Simulation summary

- L10 PtZn, r2SCAN structure: LAK + Boltzmann transport with a constant mean free path (remark: the same calculation in r2SCAN missed its lab check) 1/(e·abs(mean R_H)) at 295 K 5.48 ×10²² cm⁻³, Hall mobility per nanometre of carrier mean free path (T = 295 K) 1.07 cm²/(V s)
- N_O in low-density a-InGaZnO₄ (4.75 g/cm³): HSE06 (remark: a learned potential made the glass; not checked against measurements, and a related check on crystals missed; a single hole may be bound too weakly) site-to-site standard deviation of the +1/0 thermodynamic transition level 0.43 eV, site-to-site standard deviation of the 0/-1 thermodynamic transition level 0.28 eV, standard deviation over sites of the (+1/0) transition level above the valence band maximum 0.45 eV, standard deviation over sites of the (0/-1) transition level above the valence band maximum 0.35 eV
- Al₀.₂₅Ga₀.₇₅N with Si₃N₄ films on its polar faces, Al dangling bond (backed by three N) (charge +1; 1.2 Å into the Al0.25Ga0.75N from the interface at the metal face (0001) of Al0.25Ga0.75N; nearest its centre are Al at 0.0 Å, N at 1.8 Å and N at 1.8 Å) in a stack: PBEsol on HSE06 geometries (remark: atoms' shifts narrowly missed their lab check; one small model of the interface) defect-induced initial-state Al 2p core-level shift for one atom 0.0 Å from the defect center 1.44 eV, defect-induced N 1s core-level binding energy shift (initial-state approximation, single atom at 1.8 Å from the defect centre, lower-valued of 2 groups there) 0.50 eV, initial-state ΔBE(N 1s) due to the defect (avg. of 2 atoms, higher ΔBE of 2 site types 1.8 Å from defect center) 0.65 eV, defect-induced initial-state N 1s core-level shift for one atom 2.5 Å from the defect center 0.73 eV, defect-induced initial-state Al 2p core-level shift for one atom 2.8 Å from the defect center 0.52 eV, defect-induced Ga 2p core-level binding energy shift (initial-state approximation, single atom at 2.8 Å from the defect centre, lower-valued of 2 groups there) 0.50 eV
- loss of a C atom from CHC* to the Rh(211) surface, leaving CH* + C*: harmonic transition-state theory on rev-vdW-DF2 (remark: this method missed its lab check on barriers) log10 k_f(200 °C) in s⁻¹ -1.7, log10 k_f(300 °C) in s⁻¹ 0.9, log10 k_f(400 °C) in s⁻¹ 2.8, 300 °C reverse rate constant per site at unit coverages, log10(k/s⁻¹) 0.2
- clean TiN(100) surface, reaction MoCl5 → MoCl4* + Cl* at a full inhibitor layer of pivalic acid (bound by tBuCOOH → C5H9O2* + ½ H2; 3.9 per nm²), 1.78 nm² cell, gas at 10 Pa: transition-state theory on rev-vdW-DF2//r²SCAN+rVV10 (remark: not checked against measurements; an unconfirmed saddle; each molecule is taken to wait as the bound ion; the adsorbed precursor is ionized, so this holds only at about one per cell; the reference layer relaxed to a lower form; with estimated vibrations) Arrhenius activation energy E_a with the adsorbed state as initial state, T = 400 °C 1.80 eV, lg(k/s⁻¹) for the reaction starting from the adsorbed state, 400 °C -2.7, log10 of the site-normalised forward rate (s⁻¹) at 400 °C, reverse step neglected -7.3
- bare Mo(110), reaction Mo(CO)6 → Mo(CO)6* (between the inhibitors) at a full inhibitor layer of butylamine (bound by BuNH2 → C4H10N* + ½ H2; 5.9 per nm²), less one molecule per cell,, 1.54 nm² cell, gas at 10 Pa: transition-state theory on optB88-vdW//r²SCAN+rVV10 (remark: not checked against measurements; from a constrained structure, not a true saddle; the top may be a constrained point on the way into the layer; with estimated vibrations) log10(k_−1/s⁻¹) for the reverse step at 250 °C -22.9, log10 of the reaction probability at 250 °C -17.4
- HfO₂ (Pca2₁), clamped to the polar phase's (001) plane at -3% biaxial strain, in its own lowest orientation: r2SCAN (remark: not checked against measurements) energy relative to the polar o-phase (Pca2_1) film -65.5 meV per formula unit
- Ru (space group P63/mmc), slip by 1/3[-12-10] on (10-11): RPBE on r²SCAN geometries (remark: not checked against measurements) unstable stacking fault energy γ_usf with relaxation only normal to the slip plane 1558 mJ/m²
- hydroxylated α-cristobalite SiO₂(101) with 4.9 single silanols per nm², reaction O-SiMe2(NMe2)* + H → O-SiMe(NMe2)* + CH4 (ligand's removal by a hydrogen atom; following O-H* + SiMe2(NMe2)2 → O-SiMe2(NMe2)* + HNMe2; the grafted Si is bonded to one O of the surface), 1.63 nm² cell: transition-state theory on RPBE//r²SCAN+rVV10 (remark: not checked against measurements) decadic logarithm of the rate per available site in 1/s, from the gas phase over the barrier, at 1 Torr and 100 °C -9.8, decadic logarithm of the rate per available site in 1/s, from the gas phase over the barrier, at 1 Torr and 200 °C -6.6, decadic logarithm of the rate per available site in 1/s, from the gas phase over the barrier, at 1 Torr and 300 °C -4.5, decadic logarithm of the rate per available site in 1/s, from the gas phase over the barrier, at 1 Torr and 400 °C -3.1
- H/Si(001)-(2×1) with one subsurface C atom under the active site, reaction BH3(g) + H* → BH2* + H2(g) (exchange with a surface group; the two bonds swap partners) at a surface Si atom, 2.36 nm² cell: r²SCAN+rVV10 (remark: not checked against measurements) reaction energy from separated reactants to separated products -0.27 eV, E_rxn with the gaseous product still adsorbed, relative to the separated reactants -0.27 eV, desorption energy of the gaseous product 0.00 eV
- CH₃CCH on Ir(111): detailed balance with unit sticking on rev-vdW-DF2 (remark: this method missed its lab check on binding energies) log10 k_des (s⁻¹) at 200 °C -14.1, log10 k_des (s⁻¹) at 300 °C -8.6, log10 k_des (s⁻¹) at 400 °C -4.8
- amorphous InGaZnO_x (In/Ga/Zn molar ratio 5/1/3), O atom (bonded to 3 In and 1 Zn; 3.02 Å from the defect) at an O vacancy holding two H (charge +2; as one H on metal and a hydroxyl; the missing O was bonded to 2 In and 1 Zn; nearest metals In at 2.0 Å, In at 2.1 Å, Zn at 2.3 Å, In at 3.2 Å and Zn at 3.3 Å): r2SCAN (remark: not checked against measurements; a learned potential made the glass; without the cell's charged background, about 0.2 eV higher per unit of positive charge; with the core hole its sign may differ) initial-state O 1s binding energy relative to the average for oxygen in the defect-free film 0.89 eV, initial-state oxygen 1s core-electron binding energy minus that of the same atom without the defect -0.16 eV
- CH3OH adsorbed on Al-terminated Al3Ta(110): rev-vdW-DF2 shortest O–Al bond length between adsorbate and surface 2.04 Å, maximum C-H bond length within the adsorbate 1.10 Å, carbon–oxygen bond length in the adsorbate 1.46 Å, oxygen–hydrogen bond length in the adsorbate 0.99 Å
- the gas-phase dissociative electron attachment e⁻ + GaMe2(nPr) → GaMe(nPr)⁻ + CH3: r²SCAN-D4//ωB97X-D3(BJ) (remark: not checked against measurements) thermodynamic threshold (T = 0 K) 2.03 eV
- aqueous cleavage of the Si-C bond of Si(OH)3-C2H5 (a cluster model of a low-k film, as made or after a plasma) by HF, 3 further explicit waters, etchant at 1 mol/L, associative path: B3LYP-D4/C-PCM (remark: this method missed its lab check) Gibbs energy change at 25 °C on going from the structure at the foot of the ωB97M-V barrier to the one at its top 182.2 kJ/mol
- H_i near the SiO₂/Si(001) interface in model 3, 0.5 Å into the amorphous SiO2 from interface 1, bonded to 1 Si at charge +1, bonded to 1 Si at charge -1: r2SCAN (remark: one site in one model; shallow levels aren't counted) stable defect charge state q from VBM to CBM of Si 1 e